At the rev-vdW-DF2 level, H2 adsorbed on Si-terminated Mo5Si3(110) shows an internal H-H bond length of the adsorbate of 0.75 angstrom.

At the rev-vdW-DF2 level, H₂(ads) on IrAl(110) with Al/Ir termination shows an internal H-H bond length of the adsorbate of 0.75 angstrom.